Calculated properties

- Zr2Co2BiSb in P-4m2, 1 + 1 superlattice: GW (G0W0@HSE06) calculated band gap 1.21 eV